DFT results

Crystal; Symmetry; Case; Method; V/N [Å³/atom]
TaBi₃O₇; C222₁; -; r²SCAN+rVV10; 14.7
NiNb₂; I4/mcm; -; r2SCAN; 15.6
CaSi10C10; P3m1; no spin; HSE06; 10.8
Ga₂CdGeN₄; I-42m; -; r²SCAN+rVV10; 12.1